rock-salt InAs (Fm-3m), Pb substituting for In, 1 in 16 | HSE06 hybrid DFT (remark: doubtful) | ΔE_sub 0.12 eV
Sc4PtAu2Zn (R-3m), Cu substituting for Pt, 1 in 4 | HSE06 hybrid DFT (remark: doubtful: it includes the strain energy of another functional's geometry) | ΔE_sub 2.24 eV
HfTi7C2N2 (Pmm2), O substituting for N (next to 2 Hf and 4 Ti), 1 in 6 | HSE06 hybrid DFT | ΔE_sub -1.43 eV
2H-YCuO2, Co atom occupying a Cu lattice site (Co(Cu)), substitution level 1/8 | HSE06 hybrid DFT | ΔE_sub -0.24 eV
Ga4P3As (P2221, orthorhombic), Ge atom occupying an As lattice site (Ge(As)), substitution level 1/4 | DFT (PBEsol) | ΔE_sub 1.25 eV
Ti2Te (I4/mmm, tetragonal), Hf atom occupying a Ti lattice site (Hf(Ti)), substitution level 1/18 | r2SCAN+SOC (remark: doubtful: it includes the strain energy of another functional's geometry) | ΔE_sub 0.35 eV
A15 Mo3Pt, Pd atom occupying a Pt lattice site (Pd(Pt)), substitution level 1/8 | DFT (PBEsol) | ΔE_sub 0.71 eV
Sr2OsO6 (P-3, trigonal), Na atom occupying a Sr lattice site (Na(Sr)), substitution level 1/6 | MACE-MPA-0+D3(BJ) (machine-learned potential) | ΔE_sub 4.36 eV